DFT results

When a single Mo adatom on Ta(110) with Cr in a quarter of its top layer is calculated with DFT-PBEsol (remark: not checked against measurements; the added element's arrangement is assumed), the hopping diffusion barrier in the easiest direction is 1.704 eV and the barrier for exchange with a surface atom is 0.644 eV.
We ran rev-vdW-DF2 on an isolated Al adatom on clean, distorted cubic TaN(100) (remark: the same calculation in r2SCAN+rVV10 missed its lab check on barriers; a soft, vacancy-free slab, unlike the real crystal) and found that its hopping diffusion barrier in the easiest direction is 0.640 eV and its hopping diffusion barrier in the second easiest direction is 0.659 eV.
We ran r2SCAN+rVV10 on a single Ru adatom on the Cu_0.75Ga_0.25 top layer of Cu(100) (remark: not checked against measurements; the added element's arrangement is assumed) and found that its hopping diffusion barrier in the easiest direction is 0.878 eV and its barrier for exchange with a surface atom is 0.595 eV.
We ran DFT-PBEsol on a single Mo adatom on Ir(111) (remark: the same calculation in r2SCAN+rVV10 missed its lab check on barriers) and found that its hopping diffusion barrier in the easiest direction is 0.589 eV.
We ran r2SCAN+rVV10 on a single Os adatom on a MoS2 monolayer (remark: this method missed its lab check on barriers) and found that its hopping diffusion barrier in the easiest direction is 1.462 eV.
When a single Ru adatom on the Co_0.75Zr_0.25 top layer of Co(0001) is calculated with RPBE (remark: not checked against measurements; the added element's arrangement is assumed), the hopping diffusion barrier in the easiest direction is 0.821 eV and the barrier for exchange with a surface atom is 1.136 eV.
We ran r2SCAN+rVV10 on a single Cu adatom on Ru(0001) with Si in a quarter of its top layer (remark: not checked against measurements; the slab's magnetism may be an artefact; the added element's arrangement is assumed) and found that its hopping diffusion barrier in the easiest direction is 0.173 eV.
When a single Co adatom on Pd(111) is calculated with RPBE (remark: the same calculation in r2SCAN+rVV10 missed its lab check on barriers; the slab's magnetism may be an artefact), the hopping diffusion barrier in the easiest direction is 0.119 eV.
When a single Mo_ad on clean NiSi(010) (standard Pnma setting, b shorter than a and c) is calculated with RPBE (remark: the same calculation in r2SCAN+rVV10 missed its lab check on barriers; the thin slab distorts; the surface is metastable, as it has a lower form), the hopping diffusion barrier in the easiest direction is 1.815 eV.
We ran HSE06//r2SCAN+rVV10 on a single Co adatom on Si(111), with one Cl on each top Si atom (remark: the same calculation in r2SCAN+rVV10 missed its lab check on barriers; the adatom is metastable, as it's lower once it enters or rearranges the surface; it may sink or react before it hops; it lies within the top layers, so is no ordinary adatom) and found that its hopping diffusion barrier in the easiest direction is 0.337 eV.
We ran RPBE on the Cu adatom on pseudomorphic 2 ML Pd/Mo(110) (remark: not checked against measurements; the adatom is partly embedded, or the surface buckles under it; probably depends on the cell's size; the added element's arrangement is assumed) and found that its hopping diffusion barrier in the easiest direction is 0.417 eV and its barrier for exchange with a surface atom is 0.972 eV.
When an individual Hf adatom on the (0001) face of hafnium is calculated with DFT-PBEsol (remark: the same calculation in r2SCAN+rVV10 missed its lab check on barriers), the hopping diffusion barrier in the easiest direction is 0.056 eV.
We ran r2SCAN+rVV10 on a lone Ru ad-atom on Ni(111) (remark: this method missed its lab check on barriers) and found that its hopping diffusion barrier in the easiest direction is 0.083 eV.
When a single O adatom on bare TiN(111), ending in Ti is calculated with RPBE (remark: the same calculation in r2SCAN+rVV10 missed its lab check on barriers; the program warned about an electronic state; the slab's magnetism may be an artefact), the hopping diffusion barrier in the easiest direction is 0.429 eV.
We ran RPBE on a single W adatom on the W_0.75Al_0.25 surface alloy on W(110) (alloyed in the top layer only) (remark: not checked against measurements; the added element's arrangement is assumed) and found that its hopping diffusion barrier in the easiest direction is 1.751 eV.
When a single Mo adatom on Ag(100) is calculated with DFT-PBEsol (remark: the same calculation in r2SCAN+rVV10 missed its lab check on barriers), the hopping diffusion barrier in the easiest direction is 0.610 eV and the barrier for exchange with a surface atom is 0.601 eV.